{"formula": "orthorhombic SnIn2PdPt2Y3", "sg": "#38", "xc": "DFT-PBEsol", "formation energy [eV/atom]": -1.04}